Computed values

amorphous SiO2 with 4.1 F per nm², etch step (*O)3SiF + ClF3(g) → (*O)2SiF2 + *OClF2 (ClF3 breaking the Si-O back bond), at the Si that starts bonded to F at 1.56, O at 1.61, O at 1.62 and O at 1.64 Å, whose 1.64 Å bond breaks, 1.45 nm² cell | RPBE//r²SCAN+rVV10 (remark: r2SCAN+rVV10 missed its lab check on barriers; a lower path may exist; one patch of a glass that a learned potential made; one site of one small amorphous model; the surface is metastable, as it has a lower form) | ΔE‡ relative to the adsorbed reactants 0.86 eV | ΔE‡ measured from the separated reactants 1.30 eV | ΔE‡_rev 1.96 eV | overall activation barrier ΔE‡ (largest uphill difference between any state and a subsequent one) 1.30 eV
H-terminated Ge(111) (one H per surface Ge atom), etch step (*Ge)GeF3 + H2O(g) → *GeH + GeF3(OH)(g) (H2O breaking the last Ge-Ge back bond), 1.25 nm² cell | HSE06-D3(BJ)//r²SCAN+rVV10 with a ωB97M-V cluster correction (remark: r2SCAN+rVV10 missed its lab check on barriers) | ΔE‡ relative to the adsorbed reactants 2.51 eV | ΔE‡ measured from the separated reactants 2.18 eV | reverse barrier height measured from the adsorbed product state 1.77 eV | ΔE_overall (maximum of later-state minus earlier-state energy, incl. desorption) 2.51 eV
(0001) surface of β-Si₃N₄ terminated by NH₂ (6.0 nm⁻²) and NH (6.0 nm⁻²), etch step (*N)2(*NH)SiH + HCl(g) → (*N)2(*NH)SiCl + H2(g) (HCl replacing H), 1.50 nm² cell | RPBE//r²SCAN+rVV10 (remark: r2SCAN+rVV10 missed its lab check on barriers; a higher saddle may lie on the way; a proton is already shared or passed in the adsorbed state) | ΔE‡ relative to the adsorbed reactants 1.82 eV